DFT results

With transition-state theory on HSE06-D3(BJ)//r2SCAN+rVV10, we obtain for the reaction SiMe3(NMe2) → SiMe3* + NMe2* (SiMe3(NMe2) = (dimethylamino)trimethylsilane) on aminated (001) surface of monoclinic HfO2 with bridging NH2 and OH densities of 3.8 and 3.8 nm⁻², respectively (1.06 nm² cell, gas at 10 Pa) (remark: r2SCAN+rVV10 missed its lab check on sticking probabilities; the slab has a lower form; with estimated vibrations) a log10 of the rate constant of the reaction from the adsorbed state in s⁻¹ (250 °C) of 0.9. Calculations on RuAl2 (I4/mmm, No. 139) (r2SCAN structure) with r2SCAN + SOC + Boltzmann transport with a constant mean free path (remark: the same calculation in r2SCAN missed its lab check; its Fermi surface is small, so slight doping could change this greatly; it has a gap, or nearly one, in some functional, so may be no metal) yield an ordinary weak-field Hall coefficient at 295 K (negative if electron-like) (field along a) of 359 ×10⁻¹⁰ m³/C, an ordinary weak-field Hall coefficient at 295 K (negative if electron-like) (field along c) of 84.8 ×10⁻¹⁰ m³/C and an ordinary weak-field Hall coefficient at 295 K (negative if electron-like) (averaged over directions) of 267 ×10⁻¹⁰ m³/C. Calculations on a Nb substitutional on In in ZnInGaO4 (R3m, No. 160) (ordered model, charge +2) with r2SCAN yield a distance from Nb to O (the 3 nearest O) of 1.96 Å, a stretching force constant between Nb and O (the 3 nearest O) of 9.1 eV/Å², a distance from Nb to O (the 4th to 6th nearest O) of 2.08 Å and a stretching force constant between Nb and O (the 4th to 6th nearest O) of 2.5 eV/Å². Calculations on intact adsorbed COS on Ru(0001)-p(2×2)-O (θ = 1/4, hcp sites) (coverage 0.99 per nm²) with r2SCAN on r2SCAN+rVV10 geometries (remark: partly dissociated, with a bond stretched by over 18%; at best metastable, as a reacted form is lower) yield a work function with the adsorbate of 5.39 eV.